r²SCAN-D4//rev-vdW-DF2 gives solid Ti(iPr-amd)2Cl2 (molecular crystal, space group P21/c, 8 formula units per primitive cell, hypothetical packing copied from the Zr analogue) (remark: the same calculation in rev-vdW-DF2 missed its lab check on differences between like compounds; the crystal wasn't fully relaxed) a static sublimation energy without vibrational contributions of 118.4 kJ/mol, an estimated sublimation enthalpy ΔH_sub at 298 K (static ΔE_sub − 2RT) of 113.4 kJ/mol and a DFT-D4 dispersion term in the electronic sublimation energy of 78.1 kJ/mol.
rev-vdW-DF2 gives the sublimation Zn(C4H7)2(s) → Zn(C4H7)2(g) (C4H7 has SMILES [CH-]=C(C)C) (chain structure, space group P21, 16 formula units per primitive cell) (remark: this method missed its lab check on differences between like compounds; this functional's sublimation energies depend on the pseudopotentials) a static sublimation energy without vibrational contributions of 92.3 kJ/mol and an estimated sublimation enthalpy ΔH_sub at 298 K (static ΔE_sub − 2RT) of 87.3 kJ/mol.
PBE0-D4//rev-vdW-DF2 gives solid Er(C11H20N2)(C11H19N2)3 (C11H20N2 has SMILES CC(C)(C)c1cc(C(C)(C)C)[nH]n1, C11H19N2 has SMILES CC(C)(C)c1cc(C(C)(C)C)[n-]n1) (molecular crystal, space group P21/c, 4 formula units per primitive cell) (remark: the same calculation in rev-vdW-DF2 missed its lab check on differences between like compounds) a static sublimation energy without vibrational contributions of 154.6 kJ/mol, an estimated sublimation enthalpy ΔH_sub at 298 K (static ΔE_sub − 2RT) of 149.7 kJ/mol and a DFT-D4 dispersion term in the electronic sublimation energy of 196.2 kJ/mol.
r²SCAN-D4//rev-vdW-DF2 predicts that solid Ti(C9H20N3)2Cl2 (C9H20N3 has SMILES CCN=C([N-]C(C)(C)C)N(C)C) (molecular crystal, space group P21/c, 4 formula units per primitive cell, hypothetical packing copied from the Zr analogue, an ordered model of a disordered crystal) (remark: the same calculation in rev-vdW-DF2 missed its lab check on differences between like compounds) has a static sublimation energy without vibrational contributions of 146.4 kJ/mol, an estimated sublimation enthalpy ΔH_sub at 298 K (static ΔE_sub − 2RT) of 141.4 kJ/mol and a DFT-D4 dispersion term in the electronic sublimation energy of 87.1 kJ/mol.
r²SCAN-D4//rev-vdW-DF2 gives solid Al2(tBu)4(C2H5N2)(NH2) (C2H5N2 has SMILES C=N[N-]C) (molecular crystal, space group P21/c, 4 formula units per primitive cell) (remark: the same calculation in rev-vdW-DF2 missed its lab check on differences between like compounds) a static sublimation energy without vibrational contributions of 115.4 kJ/mol, an estimated sublimation enthalpy ΔH_sub at 298 K (static ΔE_sub − 2RT) of 110.5 kJ/mol and a DFT-D4 dispersion term in the electronic sublimation energy of 79.3 kJ/mol.
r²SCAN+rVV10//rev-vdW-DF2 predicts that solid Cr(C8H11)2 (C8H11 has SMILES CC1(C)C=C[CH-]C=C1) (molecular crystal, space group P212121, 4 formula units per primitive cell) (remark: the same calculation in rev-vdW-DF2 missed its lab check on differences between like compounds) has a static sublimation energy without vibrational contributions of 97.6 kJ/mol and an estimated sublimation enthalpy ΔH_sub at 298 K (static ΔE_sub − 2RT) of 92.7 kJ/mol.
r²SCAN-D4//rev-vdW-DF2 predicts that solid Fe(C5H7O3)3 (C5H7O3 has SMILES COC(=O)C=C(C)[O-]) (molecular crystal, space group P-1, 2 formula units per primitive cell, hypothetical packing copied from the Al analogue) (remark: the same calculation in rev-vdW-DF2 missed its lab check on differences between like compounds) has a static sublimation energy without vibrational contributions of 133.0 kJ/mol, an enthalpy of sublimation at 298 K of 128.4 kJ/mol and a DFT-D4 dispersion term in the electronic sublimation energy of 76.0 kJ/mol.
rev-vdW-DF2 gives the sublimation Al2(C8H18As)2(Et)4(s) → Al2(C8H18As)2(Et)4(g) (C8H18As has SMILES CC(C)(C)[As-]C(C)(C)C) (molecular crystal, space group P2/c, 2 formula units per primitive cell, hypothetical packing copied from the In analogue) (remark: this method missed its lab check on differences between like compounds; this functional's sublimation energies depend on the pseudopotentials) a static sublimation energy without vibrational contributions of 156.0 kJ/mol, an estimated sublimation enthalpy ΔH_sub at 298 K (static ΔE_sub − 2RT) of 151.0 kJ/mol, a static sublimation energy without molecular relaxation of 165.6 kJ/mol and an energy change on relaxing an isolated molecule from its crystal geometry of -9.6 kJ/mol.
rev-vdW-DF2 predicts that the sublimation 1/2 Ga2(C12H27O4Si)2(Me)4(s) → GaC14H33O4Si(g) (C12H27O4Si has SMILES CC(C)(C)O[Si]([O-])(OC(C)(C)C)OC(C)(C)C) (molecular crystal, space group Pnn2, 2 formula units per primitive cell, hypothetical packing copied from the Al analogue) (remark: this method missed its lab check on differences between like compounds; this functional's sublimation energies depend on the pseudopotentials) has a static sublimation energy without vibrational contributions of 152.4 kJ/mol and an estimated sublimation enthalpy ΔH_sub at 298 K (static ΔE_sub − 2RT) of 147.5 kJ/mol.
r²SCAN-D4//rev-vdW-DF2 predicts that solid Fe(C5H4I)(C5H5) (C5H4I has SMILES Ic1cc[cH-]c1) (molecular crystal, space group Pc, 4 formula units per primitive cell) (remark: the same calculation in rev-vdW-DF2 missed its lab check on differences between like compounds) has a static sublimation energy without vibrational contributions of 81.6 kJ/mol, an enthalpy of sublimation at 298 K of 76.8 kJ/mol and a DFT-D4 dispersion term in the electronic sublimation energy of 52.0 kJ/mol.
r²SCAN+rVV10//rev-vdW-DF2 gives crystalline SbBr3 (molecular crystal, space group Pnma, 4 formula units per primitive cell) (remark: the same calculation in rev-vdW-DF2 missed its lab check on differences between like compounds) a static sublimation energy without vibrational contributions of 83.0 kJ/mol and an enthalpy of sublimation at 298 K of 78.1 kJ/mol.
r²SCAN+rVV10//rev-vdW-DF2 predicts that solid Fe(C11H23ClGeN2)(CO)4 (C11H23ClGeN2 has SMILES CC(C)[N]1C(C(C)(C)C)=[N+](C(C)C)[Ge-]1[Cl]) (molecular crystal, space group Pbca, 8 formula units per primitive cell) (remark: the same calculation in rev-vdW-DF2 missed its lab check on differences between like compounds) has a static sublimation energy without vibrational contributions of 131.6 kJ/mol and an estimated sublimation enthalpy ΔH_sub at 298 K (static ΔE_sub − 2RT) of 126.7 kJ/mol.